Computed values

| formula | symmetry | system | method | share of the lattice thermal conductivity that is tunnelling between modes at 300 K by the Boltzmann equation in a learned potential [%] | share of the heat-carrying phonons' scattering that is by four-phonon collisions at 300 K by the Boltzmann equation in a learned potential [%] | free path beyond which half of the heat is carried at 300 K by the Boltzmann equation in a learned potential [nm] |
|---|---|---|---|---|---|---|
| Rb2Pd3Te4 | Fddd, No. 70 | temperature: 300 | Boltzmann equation in PET-OMat, on a structure that the potential relaxed and DFT didn't | 26 | 22 | 6.3 |
| PbHg2S2Br2 | I212121, No. 24 | temperature: 300 | Boltzmann equation in PET-MAD, on a structure that the potential relaxed and DFT didn't | 33 | 18 | 8.3 |
| Cs2GeSbAs | C2/m, No. 12 | temperature: 300 | Boltzmann equation in PET-OMAD, on a structure that the potential relaxed and DFT didn't | 19 | 19 | 8.3 |
| Rb2PdSb2 | Cmcm, No. 63 | temperature: 300 | Boltzmann equation in PET-MAD, on a structure that the potential relaxed and DFT didn't | 18 | 19 | 8.2 |
| Ag2TaSbO6 | R-3, No. 148 | temperature: 300 | Boltzmann equation in PET-MAD, on a structure that the potential relaxed and DFT didn't | 5 | 9 | 16.9 |
| KSbB2O6 | R-3, No. 148 | temperature: 300 | Boltzmann equation in PET-MAD, on a structure that the potential relaxed and DFT didn't | 4 | 9 | 37.3 |
| RbNi2CoO6 | P-31m, No. 162 | temperature: 300 | Boltzmann equation in PET-MAD, on a structure that the potential relaxed and DFT didn't | 3 | 5 | 50.2 |
| AgZn2AlTe4 | Pmn21, No. 31 | temperature: 300 | Boltzmann equation in PET-MAD, on a structure that the potential relaxed and DFT didn't | 2 | 20 | 184.9 |
| Rb2KSbO3 | P213, No. 198 | temperature: 300 | Boltzmann equation in PET-MAD, on a structure that the potential relaxed and DFT didn't | 38 | 21 | 8.3 |
| indium sesquiselenide | C2, No. 5 | temperature: 300 | Boltzmann equation in PET-MAD, on a structure that the potential relaxed and DFT didn't | 3 | 15 | 59.1 |
| SmThN2Cl | P3m1, No. 156 | temperature: 300 | Boltzmann equation in PET-OMat, on a structure that the potential relaxed and DFT didn't | 1 | 11 | 27.5 |
| Ba2TiSnO6 | Fm-3m, No. 225 | temperature: 300 | Boltzmann equation in PET-MAD, on a structure that the potential relaxed and DFT didn't | 6 | 6 | 24.5 |
| RbYSnF6 | P21/m | temperature: 300 | Boltzmann equation in PET-MAD, on a structure that the potential relaxed and DFT didn't | 32 | 13 | 6.2 |
| LaAcO2Te | P4/mmm, No. 123 | temperature: 300 | Boltzmann equation in PET-MAD, on a structure that the potential relaxed and DFT didn't | 2 | 11 | 33.3 |
| ZnGa2TiN4 | P-42m | temperature: 300 | Boltzmann equation in PET-MAD, on a structure that the potential relaxed and DFT didn't | 0.0 | 4 | 250.4 |
| BeAuScS3 | P-3m1 | temperature: 300 | Boltzmann equation in PET-OMAD, on a structure that the potential relaxed and DFT didn't | 4 | 8 | 14.3 |